DFT results

With r2SCAN + T-matrix, we obtain for Zr on C's site in 3C-SiC (space group F-43m) (charge +2, Zr relaxed off the site, like an interstitial beside a vacancy) (remark: not checked against measurements; the defect's scattering is probably a little low; a charged defect's resonance can depend on the cell's size) a lowest resonant phonon-scattering frequency (sharp or broad, from the scattering phase shifts) of 5.0 THz.